DFT-HSE06 predicts that orthorhombic Ti<sub>2</sub>VO<sub>5</sub> [Cmcm] has a computed E<sub>g</sub> of 0.00 eV.
DFT-r2SCAN gives Y3TiAl8 [R3m] a computed E<sub>g</sub> of 0.00 eV.
DFT-HSE06 gives tetragonal Fr<sub>2</sub>AmO<sub>4</sub> [I4/mmm] a computed E<sub>g</sub> of 1.66 eV.
r2SCAN+rVV10 predicts that C18H24N2O10S2 [P-1] has a computed E<sub>g</sub> of 3.27 eV.
DFT-r2SCAN gives hexagonal MgHf<sub>2</sub>C [P6<sub>3</sub>/mmc] a computed E<sub>g</sub> of 0.00 eV.
DFT-HSE06 predicts that orthorhombic ScTaCo<sub>2</sub>Sb<sub>2</sub> [Pmn2<sub>1</sub>] has a computed E<sub>g</sub> of 1.24 eV.
DFT-HSE06 gives orthorhombic Fr<sub>2</sub>PtSb [Amm2] a computed E<sub>g</sub> of 0.00 eV.
DFT-HSE06 predicts that C16H16BeN2O3 [P-1] has a computed E<sub>g</sub> of 3.20 eV.
DFT-HSE06 gives NaYP₂S₆ [P1̄] a computed E<sub>g</sub> of 3.57 eV.
r2SCAN+U predicts that cubic AgCu<sub>3</sub>Mn<sub>4</sub>O<sub>12</sub> [Im-3] has a computed E<sub>g</sub> of 0.00 eV.
DFT-HSE06 gives La2WO6 [Pbca] a computed E<sub>g</sub> of 4.39 eV.
DFT-HSE06 predicts that triclinic CsCuInP<sub>6</sub>O<sub>18</sub> [P-1] has a computed E<sub>g</sub> of 4.50 eV.
DFT-HSE06 gives trigonal SrNiOsO<sub>6</sub> [P312] a computed E<sub>g</sub> of 1.20 eV.
DFT-r2SCAN gives Au4SnSb2 [C2/c] a computed E<sub>g</sub> of 0.00 eV.
DFT-r2SCAN gives CaAl2Ge2 [P-3m1] a computed E<sub>g</sub> of 0.00 eV.
DFT-HSE06 gives trigonal K<sub>3</sub>NaCr<sub>2</sub>O<sub>8</sub> a computed E<sub>g</sub> of 4.49 eV.
DFT-HSE06 predicts that monoclinic K<sub>2</sub>BaZn<sub>2</sub>Se<sub>4</sub> [C2/m] has a computed E<sub>g</sub> of 2.53 eV.
DFT-HSE06 predicts that hexagonal Sc<sub>5</sub>Sn<sub>3</sub>As [P6<sub>3</sub>/mcm] has a computed E<sub>g</sub> of 0.00 eV.
DFT-HSE06 predicts that rhombohedral BiInTe<sub>2</sub> [R-3m] has a computed E<sub>g</sub> of 0.00 eV.
DFT-HSE06 predicts that orthorhombic ZrGeTeSe<sub>3</sub> [Cmc2<sub>1</sub>] has a computed E<sub>g</sub> of 1.31 eV.
DFT-HSE06 gives monoclinic Yb<sub>2</sub>GeS<sub>4</sub> [P2<sub>1</sub>/m] a computed E<sub>g</sub> of 1.82 eV.
DFT-HSE06 gives rhombohedral La<sub>3</sub>BiS<sub>6</sub> [R-3] a computed E<sub>g</sub> of 3.07 eV.
DFT-r2SCAN predicts that cubic PuCoSb [F-43m] has a computed E<sub>g</sub> of 0.13 eV.
DFT-HSE06 predicts that monoclinic AgIBr<sub>2</sub> [C2/m] has a computed E<sub>g</sub> of 1.33 eV.
r2SCAN+rVV10 predicts that BiNi2Te3 [P-3m1] has a computed E<sub>g</sub> of 0.00 eV.
DFT-HSE06 gives triclinic SrAg<sub>2</sub>CoF<sub>8</sub> [P1] a computed E<sub>g</sub> of 2.14 eV.
r2SCAN+rVV10 predicts that monoclinic SbF<sub>4</sub> [P2<sub>1</sub>/c] has a computed E<sub>g</sub> of 4.06 eV.
DFT-HSE06 gives monoclinic PSe [C2/m] a computed E<sub>g</sub> of 1.82 eV.
DFT-HSE06 gives monoclinic CsLiUCl<sub>5</sub> [C2/c] a computed E<sub>g</sub> of 3.08 eV.
DFT-HSE06 predicts that monoclinic Co<sub>7</sub>(TeO<sub>3</sub>)<sub>4</sub>Br<sub>6</sub> [C2/c] has a computed E<sub>g</sub> of 3.82 eV.
DFT-HSE06 predicts that orthorhombic Ba<sub>2</sub>Y<sub>3</sub>Si<sub>2</sub>O<sub>8</sub>F<sub>5</sub> [Pba2] has a computed E<sub>g</sub> of 6.70 eV.
DFT-r2SCAN predicts that Ba3Y2UO9 [P-3m1] has a computed E<sub>g</sub> of 2.11 eV.